First-principles data

- Ti4Rh5Al (P4/mmm): DFT-r2SCAN real dielectric function ε1(633 nm) 1.4, absorptive part ε2 of the complex permittivity for 633 nm light 20